| formula | case | functional | remark | result |
|---|---|---|---|---|
| reaction 1/2 [RhCl(CO)2]2(g) + HCHO(g) → Rh(s) + 3 CO(g) + 1/2 H2(g) + HCl(g) | - | optB88-vdW//rev-vdW-DF2 | this method missed its lab check, putting depositions too far uphill | ΔG at 200 °C with each gas at 1 bar -0.17 eV; ΔG at 300 °C with each gas at 1 bar -0.58 eV |
| reaction Co(Me-amd)2(g) + SiHCl3(g) → CoSi(s) + 2 CH3NCNCH3(g) + C2H4(g) + 3 HCl(g) | Me-amd: N,N'-dimethylacetamidinate | optB88-vdW//rev-vdW-DF2 | this method missed its lab check, putting depositions too far uphill | ΔG at 300 °C with each gas at 1 bar 0.03 eV |
| deposition of solid Mo from gaseous Mo(PF₃)₆ and H₂ by Mo(PF₃)₆ + 6 H₂ → Mo + 4 PF₃ + 2 PH₃ + 6 HF, with all other species gaseous | - | optB88-vdW//rev-vdW-DF2 | this method missed its lab check, putting depositions too far uphill | ΔG at 400 °C with each gas at 1 bar -0.08 eV |